PBEsol run on wurtzite GaN with Li on 4.17% of the cation sites and Ti on 8.33% of the cation sites, stress-free, one quasi-random Ga42Ti4Li2N48 cell (remark: the same calculation in r2SCAN+rVV10 missed its lab check) finished: electronic dielectric constant in the basal plane = 6.16, high-frequency relative permittivity ε_∞ along c = 6.38
HSE06 on r2SCAN geometries run on a-InZnO (In:Zn = 1:1), O atom (bonded to 3 In; 3.79 Å from the defect) at an O vacancy holding two H (charge +2; as one H on metal and a hydroxyl; the missing O was bonded to 2 In and 1 Zn; nearest metals Zn at 1.9 Å, In at 2.0 Å, In at 2.3 Å, In at 3.2 Å and In at 3.4 Å) (remark: such values missed their lab check; a learned potential made the glass) finished: ¹⁷O quadrupole coupling constant (C_Q) = 5.67 MHz
r2SCAN run on Ir in Fm-3m, no. 225, under equibiaxial tensile strain in the (100) plane, relaxed along the normal finished: small-strain biaxial modulus = 688 GPa
r2SCAN+rVV10 run on one Cs atom on a free-standing pristine MoSe2 monolayer with the trigonal prismatic 1H structure (remark: this method missed its lab check) finished: maximum binding energy over all sites, relative to the free atom (positive = bound) = 1.83 eV, transition-state energy relative to the isolated atom, for passage through the sheet = 8.92 eV, ΔE at the most stable site vs. bulk Cs = -1.05 eV, E_f of the penetration transition state (μ_Cs = bulk Cs) = 9.70 eV
r2SCAN+rVV10 run on Pt(111) + 3.7 I/nm² (adsorbed on the bare surface), lateral cell area of 0.80 nm² (remark: from a provisional projection; r2SCAN+rVV10's magnetism here may be an artefact) finished: average ICOHP(I–Pt) (added I at fcc site, bound to 3 Pt) = -1.67 eV, mean ICOBI bond order of the I–Pt bonds of an fcc-site I adatom bonded to 3 Pt = 0.28
binary-encounter-Bethe (BEB) theory on Hartree-Fock orbitals with an ωB97M-V threshold run on gaseous ZnMe2(PMe3), name: dimethyl(trimethylphosphine)zinc (remark: not checked against measurements) finished: Maxwellian electron-impact ionization rate coefficient at T_e = 2 eV = 8.7e-16 m³/s, Maxwellian electron-impact ionization rate coefficient at T_e = 3 eV = 5.6e-15 m³/s, Maxwellian electron-impact ionization rate coefficient at T_e = 5 eV = 3.1e-14 m³/s, Maxwellian electron-impact ionization rate coefficient at T_e = 10 eV = 1.5e-13 m³/s
r2SCAN+rVV10 run on Al0.75Sc0.25N in the flat-layer P6_3/mmc-type hexagonal structure (planarity imposed), 8.33% of cation sites occupied by Y, zero external stress, random alloy modelled by one Al32Sc12Y4N48 SQS finished: effective number of nearest neighbors of N = 4.4, mean bond length around N = 2.019 angstrom
LDA on r2SCAN+rVV10 geometries run on Ga-site Mg paired with Ga-site Hf at the (10-10) 180° domain boundary in GaN (wurtzite), zigzag inversion domain wall IDB*, charge 0, defect on sites (0.333, 0.667, 0) and (-0.667, -0.333, 0) of the non-polar prototype cell, one defect in every 99 Å² of wall plane, wall held planar throughout its motion (remark: not checked against measurements) finished: overall DW propagation barrier across the defect site (easier direction) = 3.622 eV, overall energy barrier for the domain wall to pass the defect, harder direction = 3.690 eV, domain-wall propagation barrier in the absence of the defect, at equal wall area = 3.459 eV
RPBE//rev-vdW-DF2 run on fragmentation of surface-bound W((CH3)3CN)2 into the adsorbates W((CH3)3CN) and (CH3)3CN on the tungsten (110) face (remark: this method puts whole depositions too far uphill; a bond is so stretched that an adsorbate may be little more than its pieces; a ligand is bound by another atom than usual) finished: energy of reaction with all species adsorbed separately = -0.19 eV
r2SCAN run on a-GaZnO (Ga:Zn = 1:5), O atom (bonded to 1 Ga and 3 Zn; 3.21 Å from the defect) at interstitial H (charge -1; as a hydroxyl; nearest metals Zn at 2.3 Å, Zn at 2.4 Å, Ga at 2.5 Å, Zn at 2.5 Å and Zn at 2.6 Å) (remark: such values missed their lab check; a learned potential made the glass; it may ionize in a larger cell; metals trap two of the electrons, and in HSE06 such forms are almost never as stable as charge +1; includes a lasting rearrangement of the glass) finished: ¹⁷O quadrupole coupling constant (C_Q) = 1.42 MHz, asymmetry parameter of the nuclear quadrupole interaction = 0.50
r2SCAN run on zinc interstitial in hydrogenated SiCN glass, 39 at.% hydrogen, cell average, taking the minimum-energy configuration from each cell (remark: not checked against measurements; the glass is a bond-switching model) finished: (+2/0) transition level above the valence band = 0.76 eV
r2SCAN run on CoAl in Pm-3m, no. 221, Cl bound to the Co vacancy, Cl with 8 Al and 5 Co neighbors, incl. vacancy formation, μ_Cl from HCl with H2 released, μ_Co from pure Co (remark: not checked against measurements; run without spin, though r2SCAN would give the crystal moments) finished: dissolution energy neglecting zero-point vibrations = 5.80 eV, dissolution energy including zero-point vibrational energy = 5.78 eV
LDA run on La/Ta co-substituted Pca2₁ Hf0.5Zr0.5O2 (La on 6.25% of cation sites, Ta on 6.25% of cation sites), (001) film, -2% biaxial strain, one Hf14Zr14La2Ta2O64 SQS (remark: not checked against measurements) finished: ε_r^S (static, mean) = 23.5, out-of-plane static relative permittivity of the film, strain-clamped = 25.2, average high-frequency dielectric constant ε_∞ = 5.39, static dielectric constant for E ∥ a (long axis), clamped cell = 20.1, ε_22(0), electronic plus ionic, at fixed strain = 25.3, static dielectric constant along the polar c axis at fixed strain = 25.2
optB88-vdW//r2SCAN+rVV10 run on clean Ru(0001), reaction Ru(chd)(CO)3 → Ru(chd)(CO)2* + CO* (Ru(chd)(CO)3 = tricarbonyl(1,3-cyclohexadiene)ruthenium) at a full inhibitor layer of acetic acid (bound by AcOH → C2H3O2* + ½ H2; 7.6 per nm²), less one molecule per cell,, lateral cell area: 1.57 nm² (remark: not checked against measurements; from a constrained structure, not a true saddle; the inhibitors move aside, over an unknown barrier) finished: energy of the transition state with respect to the separated reactants = 2.60 eV, ΔE‡ (from the adsorbed state) = 3.23 eV, TS energy on the inhibited surface relative to that on the uninhibited surface, each at its best site = 5.83 eV
r2SCAN+rVV10 run on α-cristobalite SiO2(101) with 4.9 single silanols per nm², etch step (*O)2(*S)SiF + HCl(g) → (*O)(*S)SiClF + *OH (HCl breaking the Si-O back bond; S in place of one of the site's O neighbours), 1.63 nm² cell finished: ΔZPE of activation from the adsorbed state = 0.06 eV, ΔZPE‡ (separated reactants → TS) = 0.12 eV, zero-point energy contribution to the adsorption energy prior to reaction = 0.06 eV, zero-point energy correction to the reaction energy, from separated reactants to product = 0.12 eV
ωB97X-D3(BJ) run on gaseous NbMe5, name: pentamethylniobium finished: center-to-ligand d_min(Nb–C) = 2.139 angstrom, longest centre–ligand distance r_max(Nb–C) = 2.164 angstrom, smallest C–Nb–C bond angle = 81 °, maximum C–Nb–C valence angle = 134 °
r2SCAN+rVV10 run on SrTiO3 (perovskite, 8 f.u. cell, 4 Ca in place of Sr), one quasi-random supercell, film orientation: (111), biaxial strain: 0%, space group: P1, pseudocubic axes: a ≤ b ≤ c (remark: not checked against measurements; the perovskite cell's tilts and polarity may come from its cation order; omits the quantum motion that keeps real SrTiO3 non-polar; includes local shifts around the defects) finished: site-averaged Ti polar displacement δ_a = 0.001 angstrom, site-averaged Ti polar displacement δ_b = 0.010 angstrom, average c-axis polar displacement of titanium atoms = 0.142 angstrom
ωB97M-V//ωB97X-D3(BJ) run on gaseous i-Si4H10, name: isotetrasilane finished: Si-centred 3p character of the orbital holding the additional electron in the structurally relaxed anion = 54 %, Si-centred 3s character of the orbital holding the additional electron in the structurally relaxed anion = 25 %, H-centred 1s character of the orbital holding the additional electron in the structurally relaxed anion = 14 %, proportion of the additional electron's orbital in the relaxed negative ion not described by the free atoms' occupied shells = 7 %, root-mean-square (RMS) radius of the orbital occupied by the extra electron in the geometry-optimized anion = 2.7 angstrom
ωB97X-D3(BJ) run on gaseous TaO2Cl, name: chlorodioxotantalum finished: Hirshfeld charge on Ta = 0.98 e, charge on each oxygen atom by Hirshfeld partitioning = -0.40 e, Hirshfeld charge on Cl = -0.17 e
r2SCAN with a full core hole run on amorphous In-Ga-Zn-O (In:Ga:Zn = 1:1:4), hydroxyl's O at interstitial H (charge +1) (remark: such values missed their lab check; a learned potential made the glass; some sites include a lasting rearrangement of the glass) finished: mean of 15 site-resolved O K-edge NEXAFS onsets (threshold of 0.25 Mb, spectra broadened by 1 eV and calibrated to the experimental peak of ZnO) = 533.56 eV, O K-edge XAS leading-edge position at a cross section of 0.25 Mb, minimum over 15 absorbing sites, with 1 eV broadening and energies calibrated to the measured ZnO peak = 532.39 eV, upper end of the range of oxygen K-edge onsets across 15 sites (defined at 0.25 Mb, 1 eV spectral broadening, energy axis calibrated with the measured ZnO peak) = 534.19 eV, 1σ scatter of the O K-edge XAS onset over 15 sites = 0.48 eV, mean O K-edge leading-edge position at 0.25 Mb for the 3 sites with 1 Ga and 2 Zn in the first coordination shell (1 eV broadening, calibrated to the experimental ZnO peak position) = 533.97 eV, mean O K-edge leading-edge position at 0.25 Mb for the 4 sites with 1 In and 2 Zn in the first coordination shell (1 eV broadening, calibrated to the experimental ZnO peak position) = 533.66 eV
rev-vdW-DF2 run on CH3OH adsorbed on the Si-terminated Mo5Si3(110) surface finished: ΔE_ZPE,ads = 0.06 eV, net Bader charge of the adsorbate = 0.00 e, ΔWF on adsorption, 1.01 nm² per adsorbate = -0.89 eV, highest harmonic wavenumber of the adsorbate = 3441 cm^-1
HSE06 on r2SCAN geometries run on amorphous In-Ga-Zn-O (In:Ga:Zn = 3:1:1), Ga atom (with a share of the trapped electrons; neighbours O at 1.83, 1.85 and 1.90 Å; nearest metal In at 2.64 Å; 2.47 Å from the defect) at an O vacancy holding one H (charge -1; as H on metal; the missing O was bonded to 2 In and 2 Zn; nearest metals Zn at 2.0 Å, In at 2.3 Å, In at 2.4 Å, Ga at 2.5 Å and Zn at 2.6 Å) (remark: such values missed their lab check; a learned potential made the glass; it may ionize in a larger cell; metals trap two of the electrons, and in HSE06 such forms are almost never as stable as charge +1) finished: ⁷¹Ga quadrupolar coupling constant C_Q = 16.9 MHz, asymmetry parameter of the nuclear quadrupole interaction = 0.53
ωB97M-V/SMD//B3LYP-D4 with no outer waters run on [Cr(H2O)6]³⁺(aq) + NO3⁻(aq) ⇌ [Cr(NO3)(H2O)5]²⁺(aq) + H2O, ligand, in any protonation state: nitrate (remark: this method missed its lab check; the method's mean absolute error on like measurements is 8.1 log units) finished: log K for binding at 25 °C = 3.7, standard reaction free energy ΔG° at 25 °C = -21.4 kJ mol⁻¹
harmonic transition-state theory on r2SCAN+rVV10//rev-vdW-DF2 run on the reaction Ti(NH3)F3* → Ti(NH2)(HF)F2* on N/Ti-terminated TiN(100) (remark: the same calculation in rev-vdW-DF2 missed its lab check on barriers; no saddle, and the path may rise further) finished: base-10 logarithm of the forward reaction rate constant in s⁻¹ at 200 °C = -1.7, base-10 logarithm of the forward reaction rate constant in s⁻¹ at 300 °C = 0.9, base-10 logarithm of the forward reaction rate constant in s⁻¹ at 400 °C = 2.6, log10 k_b(300 °C) in s⁻¹, backward reaction = 13.0